DFT results

When Mo₂LaCaO₈ (#82) is calculated with HSE06, the theoretical Eg^dir is 1.40 eV.
We ran r²SCAN on IrRuY₂Ge₂ (#26) and found that its lightness in the CIE L*a*b* color space is 73, its redness (a*) is 0.00, its colour coordinate b* is 1 and its chroma C* is 1.